Calculated properties

| crystal | symmetry | case | functional | remark | result | experimental value |
|---|---|---|---|---|---|---|
| B-O5Ta2 | - | P = 9 GPa | HSE06+BSE | - | exciton binding energy (lowest direct state) 0.541 eV; energy of the first bright exciton 4.582 eV; refractive index at 589 nm including excitonic effects 2.428 | O5Ta2 (phase not stated) at ambient pressure: refractive index 2.24 (single crystal, at 514.5 nm) |
| CuNNb3 | Pm-3m | - | DFT (r2SCAN) | - | N(E) within ~0.2 eV of E_F 0.848 states/eV per atom; intraband plasma frequency ω_p (isotropic average) 4.186 eV; directionally averaged resistivity–mean free path product 9.304 10⁻¹⁶ Ω m² | - |
| AlGa2P2Sb | Cm | +2% biaxial strain in the (100) plane | DFT (PBEsol) | doubtful | orientationally averaged electronic relative permittivity ε_r,∞ 12.22; direction-averaged n(0) 3.495 | - |
| HfN2Ti | Pmmn | - | hybrid DFT (HSE06) | - | mean atomic volume 11 Å^3/atom | - |
| Ga3PSb2 | Imm2 | - | DFT (PBEsol) | - | E_form -0.2 eV/atom | - |
| In4AsPSb2 | Cm | +3.6% shear strain between [010] and [100] | DFT (r2SCAN) | without LO-TO splitting | highest-frequency Γ mode without LO–TO splitting 301 cm⁻¹ | - |
| Mg6SiZn | Pm-3 | - | hybrid DFT (HSE06) | - | calculated band gap 0.0 eV | - |
| AuCu4In | F-43m | - | HSEsol | - | bulk elastic modulus 130 GPa | - |
| AuBiO6Sr2 | C2/m | - | hybrid DFT (HSE06) | - | calculated band gap 2.9 eV | - |
| Co3NiV2 | Cmmm | P = 5 GPa | r²SCAN+rVV10 | - | mean atomic volume 11 Å^3/atom | - |
| Cs4Sr4AsPBi2 | I4mm | - | DFT (r2SCAN) | doubtful | hole effective mass (harmonic mean over directions) 0.944 m₀ | - |
| GaIn3Se3Te | Pm | - | PET-MAD-S 1.6 (machine-learned potential) | - | E_form -0.5 eV/atom | - |
| CaPb2SnTe4 | P2/m | - | HLE17 | - | calculated band gap 1.1 eV | - |
| Ga2Rh2Y | Fmmm | - | hybrid DFT (HSE06) | - | N(E) within ~0.4 eV of E_F 0.384 states/eV per atom | - |
| Ag3AuIn2Y2 | P-4m2 | - | DFT (PBEsol) | - | mean atomic volume 20 Å^3/atom | - |
| As2Ga5P3 | Imm2 | - | WC | - | calculated E_g (direct) 1.299 eV | GaP0.6As0.4 (alloy, F-43m): smallest direct gap 2.16 eV (polycrystal, 1e+17 carriers per cm³, 300 K, electroreflectance) |